Simulation summary

Formula & Symmetry & System & Method & Remark & Result \\
\hline
TiGeTe6 & No. 12 & - & PET-OMat-S+D3(BJ) (machine-learned potential) & - & bulk modulus 28 GPa \\
Ca3W2N6 & - & (101) thin film, about 8 Å thick (on the ordered crystal's own axes), with As for the outermost N & HISS & - & calculated band gap 1.43 eV \\
BiSb2Te4 & No. 166 & neutral Sb_{Te} (3-fold site), 28-atom cell, from the pure elements & HSE06+D3(BJ) & doubtful: it includes the strain energy of another functional's geometry & formation energy -0.07 eV \\
Pb2HfNbO6 & No. 107 & neutral V_{O} (site 3 of 3), 30-atom cell & LDA & - & density of states within about 0.4 eV of the Fermi level 0.350 states/eV per atom \\
Cu2MoCl6 & No. 148 & - & PBEsol+DMFT & - & calculated band gap 0.00 eV \\
Ag3Zn3In & No. 176 & - & GGA-PBEsol & - & density of states within about 0.4 eV of the Fermi level 0.241 states/eV per atom \\
Mn3PtS8 & R-3m & sheet, 2 layers & rVV10 & doubtful: the gap is so narrow that the bands may be inverted & electron effective mass 0.27 m_e \\
TiNb2Si2 & No. 127 & In_{Si}, 1 in 12 & r²SCAN-L & doubtful: it includes the strain energy of another functional's geometry & substitution energy 2.63 eV \\
Mo7Cr & No. 166 & W_{Cr}, 1 in 4 & r²SCAN & - & substitution energy -0.58 eV \\
BaMgO2 & Pnma & (010) surface, 8.7 Å film & HISS & - & calculated band gap 3.83 eV \\
Al3In3P2As3Sb & No. 25 & - & LAK & - & electron effective mass 0.15 m_e \\
(11-20)-oriented In3Te2 surface & No. 166 & 8.6 Å film & r²SCAN & doubtful: it includes the strain energy of another functional's geometry & surface energy 0.29 J/m2 \\